r2SCAN+rVV10 predicts that an isolated slab with 5 metal-atom layers built from bulk P42/nmc HfO₂ in the (101) orientation (3.6 × 3.6 × 5.2 Å cell setting, +1.5% equibiaxial strain, adsorbate-free) (remark: the same calculation in HSE06 missed its lab check; it may have no barrier to the lower form; only metastable; the k-mesh can miss a band edge) has a mean bulk-based ionization potential (IP) of the top and bottom surfaces of 7.71 eV. r2SCAN+rVV10 predicts that a free-standing (101) film of 2 cation layers cut from tetragonal (P42/nmc) ZrO2 (indexed on a 3.6 × 3.6 × 5.2 Å cell, with 4 × (O replaced by 2 F) on each face per 45 Å² cell) (remark: not checked against measurements; the film left that phase as it relaxed, and what it became depends on the search; the phase may yet survive in DFT; the k-mesh can miss a band edge) has a mean ionization potential (IP) of the top and bottom surfaces of 9.73 eV, an average electron affinity (EA) of the top and bottom surfaces of 4.59 eV and a calculated E_g (counting any surface states) of 5.1 eV. one-shot HSE06 on r2SCAN+rVV10 orbitals and geometries predicts that a Pbcn Hf₀.₅Zr₀.₅O₂ (111) slab in vacuum (5 cation layers) (Miller indices referred to a 4.9 × 5.7 × 5.2 Å cell, alternating Hf and Zr planes, under +3% biaxial strain, clean surfaces) (remark: not checked against measurements; it may have no barrier to the lower form; only metastable; the k-mesh can miss a band edge) has an ionization potential (IP) on the positive-polarization side of 7.53 eV, an ionisation energy at the polarisation's negative face of 7.62 eV, an electron affinity of the positive polar surface of 2.19 eV, an E_vac − E_CBM at the negative polar face of 2.28 eV and a calculated E_g (counting any surface states) of 5.3 eV.